Simulation summary

| crystal | symmetry | system | theory | remark | surface energy per unit area [J/m2] |
|---|---|---|---|---|---|
| (111)-oriented Mn₂PtO₆ surface | P4₂/mnm | - | r2SCAN meta-GGA | may be polar | 1.60 |
| (011)-oriented Co₂GeSi surface | P2₁ | spin-paired calculation | r2SCAN meta-GGA | - | 1.65 |